Simulation summary

Calculations on the (100) surface of Cu₂PS₄ [No. 121] (13.3 Å thick layer) with DFT-HSE06 yield a calculated VBM–CBM gap of 0.0 eV. Calculations on Cu_Fe in FeIr₄ [No. 12] (1 out of 6) with DFT-r2SCAN yield an energy of substitution of 0.6 eV. With rVV10, we obtain for Ta_W (site 1 of 2) in W₂VSnS₈ [No. 8] (1 out of 4) an energy of substitution of -1.0 eV. With DFT-r2SCAN, we obtain for ordered Mg₀.₇₅Cd₀.₂₅Te [No. 221] a mean atomic volume of 27 Å^3/atom. Calculations on Cd_Li in Li₂EuGeS₄ [No. 121] (1 out of 8) with DFT-HSE06 yield a calculated maximum bandgap in the neighbourhood of the Fermi energy of 1.386 eV and a calculated HOMO-LUMO gap of 0.000 eV. Experiment gives undoped Li2EuGeS4 (tetragonal, I-42m) a band gap of 2.54 eV. Calculations on the (010) surface of CoNiAl₃ [No. 44] (5.5 Å thick layer) with DFT-PBEsol yield an E_surf of 2.0 J m⁻². Calculations on a film with its surfaces parallel to the (100) planes of ordered Hf₀.₅Ti₀.₅C (≈10-Å-thick layer, film plane {110} in the underlying cubic frame, outermost Ti exchanged for Nb) with HISS yield a calculated VBM–CBM gap of 0.0 eV. Calculations on Ti₃Si₅C₈ [No. 8] with DFT-r2SCAN yield a cell length a of 21.20 angstrom, a cell parameter along the b axis of 3.166 angstrom and a length of lattice vector c of 5.592 angstrom. Calculations on Rb₂KRhF₆ [No. 225] with DFT-HSE06 yield a cell length a of 8.971 angstrom, a density of 3.928 g/cm^3, an avg. NN distance r_NN of 2.269 angstrom and a shortest nearest-neighbor distance of 1.974 angstrom. In the lab, it shows a = 8.876 Å (elpasolite, powder) and a density of 4.01 g/cm³ (elpasolite, powder). With HISS, we obtain for the (110) surface of MgLaCuZn [No. 216] (4.9 Å thick layer) (remark: doubtful: it includes the strain energy of another functional's geometry) an E_surf of 0.9 J m⁻². With DFT-HSE06, we obtain for neutral V_Sn in BaAgAuSnSe₄ [No. 5] (32-atom simulation cell) (remark: doubtful: the moment doesn't fit the electron count, so bands are partly filled on this k-mesh) a calculated maximum bandgap in the neighbourhood of the Fermi energy of 0.439 eV, a calculated HOMO-LUMO gap of 0.000 eV, a net spin magnetisation per cell of 3.75 μB and a maximum local spin moment of 0.450 μB. Calculations on Ir substituting for Co in CoSn2 [I4/mcm] (1 in 8) with DFT-HSE06 yield an energy of substitution of -1.4 eV. With DFT-HSE06, we obtain for the (010) surface of Th₂Al₂C₃ [No. 58] (17.3 Å thick layer) (remark: doubtful: it includes the strain energy of another functional's geometry) an E_surf of 2.2 J m⁻². Calculations on neutral V_O (next to 1 Sn) in Ba₄SrSn₃O₁₂ [No. 229] (40-atom supercell, elemental reference states) with DFT-PBEsol yield a formation enthalpy of -0.2 eV. With DFT-r2SCAN, we obtain for Hg₂Zn₆S₆TeSe [No. 6] (remark: doubtful: it includes the strain energy of another functional's geometry) a mixing energy relative to HgZn₃S₃Te and HgZn₃S₃Se in the R3m structure of 0.622 meV atom⁻¹. With optPBE-vdW, we obtain for Zn_Pt (site 2 of 4) in Zr₂NbPt₉ [No. 123] (1 out of 18) (remark: doubtful: it includes the strain energy of another functional's geometry) an energy of substitution of 1.7 eV. With DFT-HSE06, we obtain for the (110) surface of FeN₄ [No. 2] (3.6 Å thick layer) an E_vac − E_CBM of 4.1 eV. Calculations on Cs₃Y₃Zn₃BiSe₈ [No. 63] (far configuration) with DFT (LDA) (remark: doubtful: it includes the strain energy of another functional's geometry) yield an E_int of the pair (< 0 for attraction) of -0.386 eV. Calculations on the (100) surface of ScB₄ [No. 127] (13.8 Å thick layer) with DFT-PBEsol yield an E_vac − E_F of 4.3 eV. With r2SCAN+rVV10, we obtain for Cl_Se in Pb₄SSeTe₂ [No. 166] (1 out of 4) (remark: doubtful) an energy of substitution of -0.1 eV. Calculations on ScPt₇ [No. 225] with DFT-PBEsol yield a density of electronic states g(E) within roughly 0.4 eV on either side of the Fermi level of 0.939 states/eV per atom. Calculations on neutral V_O (3-fold site) in Sc₃AlO₆ [No. 12] (40-atom simulation cell) with HISS yield a calculated maximum bandgap in the neighbourhood of the Fermi energy of 4.069 eV and a calculated HOMO-LUMO gap of 1.829 eV. With DFT-PBEsol, we obtain for Ti₂Ta₅ [No. 139] a density of electronic states g(E) within roughly 0.2 eV on either side of the Fermi level of 1.632 states/eV per atom, a Hill shear modulus of 52.58 GPa, an E_VRH of 143.1 GPa, an elastic constant C11 of 239.8 GPa, an elastic constant C12 of 138.0 GPa and an elastic constant C13 of 144.2 GPa. With optPBE-vdW, we obtain for TiNb₂As [No. 82] a calculated VBM–CBM gap of 0.0 eV.